DFT results

crystal	space group	system	method	remark	result
LaYPd₆	#123	neutral point defect V_Y, periodic cell with 32 atoms	DFT-PBEsol	-	density of states within about 0.4 eV of the Fermi level 0.713 states/eV per atom
LaPdGeN	#129	-	DFT-PBEsol	-	density of states within about 0.2 eV of the Fermi level 0.383 states/eV per atom; shear modulus (Hill average) 51.09 GPa; Young's modulus (Hill average) 135.8 GPa; elastic constant C11 156.6 GPa; elastic constant C12 112.3 GPa; elastic constant C13 104.3 GPa
InGaSe₃	#11	-	rVV10	doubtful: the gap is so narrow that the bands may be inverted	mean electron mass 0.10 m_e
MgLa₂Co₂	#71	-	DFT-r2SCAN	-	lattice constant a 4.417 Å; lattice constant b 5.795 Å; lattice constant c 8.598 Å; density 6.337 g/cm³; mean distance to the nearest neighbour 2.675 Å; shortest distance between two atoms 2.206 Å